First-principles data

r2SCAN+rVV10 run on C12H8MnN2Se3Sn (P-1) finished: magnetic moment = 0.0 μ_B/atom
r²SCAN run on MnIr6In5 (Cmmm) finished: magnetic moment = 0.4 μ_B/atom
r2SCAN+U run on GaVO3 (Pnma) finished: magnetic moment = 0.4 μ_B/atom
r²SCAN run on BiInRuO6 (P-31c) finished: magnetic moment = 0.2 μ_B/atom